Simulation summary

When Ca substituting for Rb in Rb2HgSnTe4 (I-42m) (1 in 8) is calculated with SevenNet-l3i5+D3(BJ) (machine-learned potential), the substitutional energy is -0.72 eV.

When Bi₂CaO₄ (Fdd2) is calculated with DFT-r2SCAN, the computed E_gap is 1.62 eV.

We ran HSE12s on the (001) surface of Ba2AgO4 (I4/mmm) (12.9 Å film) (remark: doubtful: it includes the strain energy of another functional's geometry) and found that its γ_surf is 0.46 J/m².

We ran DFT-HSE06 on a neutral N vacancy defect (site 2 of 3) in In₄N₃P (P3m1) (32-atom supercell, elemental reference states) (remark: doubtful: it includes the strain energy of another functional's geometry) and found that its E_form is 1.50 eV.